Simulation summary

an optimally tuned hybrid (PBE-based, with a spin-orbit correction) gives CsNbO2F2 [Pc] an offset of the lowest direct gap above the band gap, calculated with the optimally tuned hybrid of 0.16 eV.
an optimally tuned hybrid (PBE-based, with a spin-orbit correction) predicts that GaSi₂P [R3m] has an offset of the lowest direct gap above the band gap, calculated with the optimally tuned hybrid of 0.47 eV.